First-principles data

MgNiO$_{2}$ (R$\bar{3}$m) was studied in r²SCAN+U, where its total magnetic moment per atom equals 0.00 μB per atom.
Within r²SCAN, BaSeF (C2/m) is found to have a formation energy from the elements of -2.86 eV atom⁻¹.
Within r²SCAN+rVV10, TiV$_{2}$ (P$\bar{3}$m1) is found to have a shear modulus of elasticity of 48 GPa and a modulus of elasticity in tension of 127 GPa.
Gd$_{2}$O$_{3}$ (C2/m) was studied in r²SCAN, with HSE06's ε∞, where its maximum zone-center phonon frequency with LO-TO splitting equals 620 cm⁻¹.
Ba3Sc2Si3Te12 (Ia-3d) was studied in r²SCAN+rVV10, where its bulk modulus B$_{0}$ equals 41 GPa.
Within r²SCAN, Li3UN3 (Pm-3m) is found to have a total magnetic moment per atom of 0.00 μB per atom.
The (001) surface of Li14Mg4Cd2ZnSi7Te28 (Cm) was studied in r²SCAN (remark: may be polar), where its E$_{surf}$ equals 0.24 J/m².
Within r²SCAN+rVV10, PdPt$_{3}$Th$_{2}$Se$_{8}$ (P$\bar{1}$) is found to have a total magnetic moment per atom of 0.00 μB per atom.